{"formula": "interstitial O near the interfaces of Hf0.5Zr0.5O2 on an interfacial SiO2 layer on Si(001)", "case": "6.5 Å into the Si from interface 1, the upper (001) face of Si against SiO2, bonded to 2 Si at charge 0, Fermi level at the VBM of Si, against O2 molecules", "xc": "HSE06", "remark": "one site in one model; not converged with the cell's size; not checked against measurements", "E_f (q = 0) [eV]": -2.76}
{"formula": "CHNC adsorbed on Al/Ru-terminated RuAl(110)", "xc": "optB88-vdW//rev-vdW-DF2", "remark": "the same calculation in rev-vdW-DF2 missed its lab check", "E_form (ref. CH4(g), NH3(g), H2(g)) [eV]": 3.32}
{"formula": "Cl on O's site in amorphous In-Ga-Zn oxide (In:Ga:Zn = 5:1:3)", "case": "at an O site originally bonded to Zn at 1.99 Å, In at 2.05 Å, In at 2.09 Å, Fermi level at the conduction band minimum, against ½Cl2 and ½O2", "xc": "DD-PBE0", "remark": "a learned potential made the glass; not checked against measurements; one site in one model; includes a lasting rearrangement of the glass", "E_f (q = +1) [eV]": 0.98}
{"formula": "V_Mo near the a-SiO2/1L-MoS2 interface", "case": "3.1 Å into the monolayer MoS2 from interface 2, at a site bonded to 6 S, Fermi level at the VBM of monolayer MoS2, against bcc Mo", "xc": "HISS", "remark": "one site in one model; includes a wider rearrangement of the stack; the carrier is trapped on other atoms nearby; not converged with the cell's size; a hybrid's energy for a metal is a doubtful reference; not checked against measurements", "E_f (q = 0) [eV]": 7.84}